Computed values

At the r²SCAN+rVV10 level, PbC<sub>12</sub>N<sub>4</sub>H<sub>10</sub>Cl<sub>2</sub> (P-1, no. 2) shows a m<sub>e</sub>* at 14° from [101] of 1.3 m_0, a m<sub>e</sub>* at 17° from [1−1−1] of 3.8 m_0 and a m<sub>e</sub>* at 27° from [110] of 16 m_0.
At the r²SCAN+U+rVV10 level, MnSnCl4 (Pmn21) shows an effective electron mass in the b direction of 0.47 m_0, an electron effective mass along [001] of 0.55 m_0 and an electron effective mass along a of 0.64 m_0.